Calculations on CuBiO3 (R-3c) with r2SCAN yield a computed VBM–CBM gap of 0.00 eV. Calculations on a (11-20)-oriented surface of MgZn3S2Se2 (P3m1, No. 156) (t_film = 8.0 Å) with PET-OMAD-S+D3(BJ) (machine-learned potential) yield an E_surf of 0.64 J/m^2. With optB88-vdW, we obtain for a V_La⁰ center in LaIrIn5 (P4/mmm, No. 123) (28-atom supercell) an average DOS within approximately ±0.4 eV of the Fermi level of 0.413 states/eV per atom. Calculations on NaAu (sodium auride) (Pm-3m, No. 221) with PBE yield an average DOS within approximately ±0.4 eV of the Fermi level of 0.186 states/eV per atom and an alloy formation energy referenced to the Im-3m phases of gold and sodium of -269.7 meV per atom. Calculations on a Fe_Mg center in MgSbF5 (P21/c, No. 14) (sublattice concentration 1/4) with PBE yield a lattice parameter a of 5.684 Å, a b-axis length of 10.17 Å, a length of lattice vector c of 8.220 Å, a ⟨d_NN⟩ (dopant site, 6-fold coordination) of 2.102 Å and a lattice volume change on a per-atom basis of 1.485 %. With PBEsol, we obtain for chalcopyrite ZnGeP2 (I-42d) a computed largest E_g near the Fermi energy of 1.071 eV and a computed electronic gap between occupied and empty levels of 1.071 eV. Experimentally, ZnGeP2 (I-42d) has a band gap of 2.2 eV (chalcopyrite, 298 K). Calculations on ordered W0.75Mo0.25Si2 (Immm, No. 71) with PET-MAD-S 1.6 (machine-learned potential) yield a G_VRH of 175.2 GPa, a VRH Young's modulus of 406.9 GPa, a Poisson's ratio (Voigt–Reuss–Hill average) of 0.162, an aggregate compressional wave velocity V_P of 6.918 km s⁻¹, a transverse wave speed c_T in a polycrystalline solid of 4.395 km s⁻¹ and an elastic-constant Debye temperature T_D of 607.2 K. Calculations on a neutral Ge vacancy in TaGe2 (P3212) (27-atom cell, Ta-rich) with PET-MAD-S 1.6 (machine-learned potential) yield a defect formation enthalpy ΔH_f of 0.55 eV. Calculations on a neutral Ba vacancy (site 1 of 2) in Ba2MnO3 (C2/c) (24-atom cell) with HSE06 (remark: not the ground state) yield a computed largest E_g near the Fermi energy of 1.415 eV, a computed electronic gap between occupied and empty levels of 1.415 eV, a M_tot per cell of 18 Bohr magnetons and a largest single-site spin moment (m_max) of 3.794 Bohr magnetons. With r2SCAN, we obtain for the (101) surface of phi-AgIn2 (I4/mcm) (6.6 Å film) an average DOS within approximately ±0.2 eV of the Fermi level of 0.479 states/eV per atom. Calculations on a (100)-oriented surface of HfZrTi2N4 (I4/mmm, No. 139) (t_film = 8.8 Å) with PBEsol yield an average DOS within approximately ±0.2 eV of the Fermi level of 0.484 states/eV per atom. Calculations on GaAlO3 (R32, No. 155) with mBJ yield an effective mass of electrons of 0.39 m0.